| Compound | Space group | Case | Method | Result |
|---|---|---|---|---|
| WMo₆CrN₈ | #6 | (001)-plane biaxial strain: +2% | PET-OMat-S (machine-learned potential) | ΔE vs. the undeformed cell 15.37 meV/atom; average in-plane stress (σxx + σyy)/2 (tensile > 0) 12.01 GPa |
| gamma-TeO₂ | - | uniaxial strain ε = +1.6% along [100] | DFT-PBE | ΔE vs. the undeformed cell 0.287 meV/atom; stress along the uniaxial loading direction (positive for tension) 0.636 GPa |
| ferroelectric LiNbO₃ | - | ε_biax = +2.4% in the (11-20) plane, all other strains zero | DFT-PBE | ΔE vs. the undeformed cell 8.724 meV/atom; average in-plane stress (σxx + σyy)/2 (tensile > 0) 5.211 GPa |
| TiCoNiSi₆ | #156 | uniaxial strain ε = -1% along [11-20] | PET-OMat-S (machine-learned potential) | ΔE vs. the undeformed cell 0.564 meV/atom; stress along the uniaxial loading direction (positive for tension) -1.276 GPa |
| In₈PAs₇ | #121 | ε_biax = +1.5% in the (110) plane, all other strains zero | DFT-PBEsol | ΔE vs. the undeformed cell 4.660 meV/atom; average in-plane stress (σxx + σyy)/2 (tensile > 0) 1.883 GPa |
| rock-salt SnSe | - | uniaxial strain ε = +0.75% along [001] | DFT-PBEsol | ΔE vs. the undeformed cell 0.538 meV/atom; stress along the uniaxial loading direction (positive for tension) 1.047 GPa |
| LaZn₂Pt₃ | #65 | uniaxial strain ε = -0.8% along [010] | DFT-PBEsol | ΔE vs. the undeformed cell 0.382 meV/atom; stress along the uniaxial loading direction (positive for tension) -0.794 GPa |
| HfSn₃S₈ | - | two-dimensional (2D) nanosheet, strained +1% along both in-plane axes | MACE-MPA-0+D3(BJ) (machine-learned potential) | ΔE vs. the undeformed cell 2.424 meV/atom; mean normal membrane stress (tension positive) 0.961 N/m |
| BeS₂ | #66 | (001)-plane biaxial strain: +1.5% | PET-OMat-S (machine-learned potential) | ΔE vs. the undeformed cell 3.456 meV/atom; average in-plane stress (σxx + σyy)/2 (tensile > 0) 1.655 GPa |
| Ba₆GeN₂Te | #187 | (0001)-plane biaxial strain: +0.5% | DFT-PBE | ΔE vs. the undeformed cell 0.289 meV/atom; average in-plane stress (σxx + σyy)/2 (tensile > 0) 0.302 GPa |
| Hg₂Cd₂S₃Se | #156 | ε_biax = -1.5% in the (11-20) plane, all other strains zero | DFT-r2SCAN | ΔE vs. the undeformed cell 5.279 meV/atom; average in-plane stress (σxx + σyy)/2 (tensile > 0) -1.999 GPa |
| Bi₂O₂Se | #139 | (001)-plane biaxial strain: -1.6% | DFT-PBEsol | ΔE vs. the undeformed cell 6.614 meV/atom; average in-plane stress (σxx + σyy)/2 (tensile > 0) -3.534 GPa |